Computed values

| compound | symmetry | system | theory | remark | result |
|---|---|---|---|---|---|
| SrRuIrO6 | P312 | at 300 K | r²SCAN | - | median free path (heat carriers) 24 nm; median speed (heat carriers) 2.3 km/s; median lifetime (heat carriers) 11 ps |
| tetragonal LaMn4Al8 | I4/mmm, #139 | - | r²SCAN | - | thermal expansion at 300 K (a) 13.0 ppm/K; thermal expansion at 300 K (b) 13.0 ppm/K; thermal expansion at 300 K (c) 18.9 ppm/K |
| monoclinic ZnPdScO4 | C2/c, #15 | at 300 K | r²SCAN | - | cubic forces at classical thermal displacements percent of harmonic 18; four phonon percent of heat carrying phonons scattering 5; tunnelling percent of conductivity 2 |
| orthorhombic Y3ONTe2 | Pnma, #62 | - | r²SCAN | - | vibrational free energy (50 K) 41 meV/atom; vibrational free energy (100 K) 37 meV/atom; vibrational free energy (200 K) 19 meV/atom; vibrational free energy (298 K) -9 meV/atom; vibrational free energy (600 K) -134 meV/atom; vibrational free energy (1000 K) -359 meV/atom |
| SrVOF5 | Pbcm | - | r²SCAN | - | strongest infrared line 556 cm-1; strongest infrared line's intensity 734 km/mol; total infrared intensity 2825 km/mol; highest polar longitudinal frequency 1101 cm-1 |
| orthorhombic YAuTe2 | Amm2, #38 | free holes | r2SCAN + spin-orbit coupling | The undoped crystal's own electrons and holes change the coefficient by 10 μV/K or more up to 10²¹ per cm³ at 300 K, up to 10²¹ at 600 K and up to 10²¹ at 900 K, and the second set's often at heavier doping and lower temperature too. Those values, of which some even have their sign reversed, hang on the overlap, and on giving electrons and holes the same relaxation time. r2SCAN can close a real gap. HSE06 gives these bands no gap | Seebeck coefficient at 900 K (doping 1e+18 per cm³) -4 μV/K; Seebeck coefficient at 900 K (doping 1e+19 per cm³) -4 μV/K; Seebeck coefficient at 900 K (doping 1e+20 per cm³) -4 μV/K; Seebeck coefficient at 900 K (doping 1e+21 per cm³) -7 μV/K |
| NaZn(CO3)(OH) | Pc | - | r²SCAN | signs depend on the cell's orientation | piezoelectric stress coefficient (e31) -0.05 C/m²; piezoelectric stress coefficient (e32) -0.40 C/m²; piezoelectric stress coefficient (e33) 0.51 C/m²; piezoelectric stress coefficient (e35) -0.17 C/m² |
| kesterite-type Cu2ZnSnS4 | - | free carriers (electrons) | r2SCAN + spin-orbit coupling | The undoped crystal's own electrons and holes change the coefficient by 10 μV/K or more up to 10¹⁸ per cm³ at 600 K and up to 10¹⁹ at 900 K, and the second set's often at heavier doping and lower temperature too. Those values hang on the gap, and on giving electrons and holes the same relaxation time. r2SCAN usually makes a gap too narrow. HSE06 gives these bands a gap of 1.32 eV | Seebeck coefficient at 900 K (doping 1e+18 per cm³) -197 μV/K; Seebeck coefficient at 900 K (doping 1e+19 per cm³) -224 μV/K; Seebeck coefficient at 900 K (doping 1e+20 per cm³) -137 μV/K |
| hexagonal Cr2GaC | P63/mmc, #194 | - | r²SCAN | - | highest phonon frequency 714 cm-1; mean phonon frequency 319 cm-1; Debye temperature of the mean phonon frequency 612 K; widest phonon gap 171 cm-1; zero point energy 59.3 meV/atom; isochoric specific heat at 298 K 0.430 J/(g K) |
| orthorhombic CsLi2Cl3 | Pbcn, #60 | - | r2SCAN and r2SCAN+rVV10 | - | electronic permittivity 2.52; ionic permittivity 3.51; refractive index 1.59; birefringence 0.006; reflectance below the gap 0.052; electronic polarisability 12.2 Å³ per formula unit |
| rhombohedral Sc3GaO6 | R-3, #148 | - | r²SCAN | - | compliances at 0 K (S11 + S12) 3.50 1/TPa; compliances at 0 K (S13) -1.86 1/TPa; compliances at 0 K (S33) 5.85 1/TPa |
| cubic Sr2RuH6 | Fm-3m, #225 | - | HSE06 | - | electronic permittivity 3.89; refractive index 1.97; birefringence 0.000; reflectance below the gap 0.107; electronic polarisability 12.8 Å³ per formula unit |